We ran DFT-HSE06 on P substituting for O in alpha-PbO2-type GeO2 [Pbcn] (1 in 16) (remark: doubtful: it includes the strain energy of another functional's geometry) and found that its substitution energy is 7.26 eV. We ran vdW-DF3-opt2 on Cu incorporated on the In sublattice in NaCl-type InTe (on 1 of 16 sublattice sites) (remark: doubtful) and found that its substitution energy is 0.81 eV. We ran DFT-HSE06 on Ga incorporated on the Ge sublattice (next to 2 Ge and 2 Si) in Sn2Ge3Si7 [Cm] (on 1 of 9 sublattice sites) (remark: doubtful: it includes the strain energy of another functional's geometry) and found that its substitution energy is 0.47 eV. We ran DFT-HSE06 on Ge incorporated on the vanadium sublattice in Mg3V2O8 (magnesium vanadium oxide) [Cmce] (on 1 of 4 sublattice sites) (remark: doubtful: it includes the strain energy of another functional's geometry) and found that its substitution energy is 5.43 eV.